DFT results

compound & symmetry & case & method & remark & result \\
\hline
NbAsP & Cm & - & DFT-LDA & doubtful: it includes the strain energy of another functional's geometry & ΔEf -0.68 eV per atom \\
ZnFe₂HfO₆ & R3 & neutral vacant zinc site (Va_Zn), calculated in a cell of 40 atoms & DFT (PBE) & - & total magnetization of the cell 2 μB; largest local magnetic moment (spin contribution) 3.534 μB \\
MnP-type NiGe(0 0 1) surface & - & d_slab = 5.7 Å & DFT (PBEsol) & - & work function φ 4.41 eV \\
YTaBr₄Cl₄ & P2 & - & SevenNet-l3i5+D3(BJ) (machine-learned potential) & - & mean atomic volume 30.8 A^3/atom \\